First-principles data

Compound  Symmetry  Case  Method  Remark  Result
hexagonal WPt₅  P6̄2m, #189  +1% uniaxial strain parallel to [11̄00]  PBEsol  without LO-TO splitting  maximum zone-center phonon frequency (no LO-TO splitting) 189 cm-1
tetragonal RuCu  I4₁/amd, #141  -  r2SCAN+SOC  -  calculated bandgap energy 0.00 eV
orthorhombic Ti₄LiCu  Cmmm, #65  -  r2SCAN  -  calculated bandgap energy 0.00 eV
rhombohedral CaIn₂As₂  R3̄m, #166  -  PBEsol  -  V/N 26.4 Å^3/atom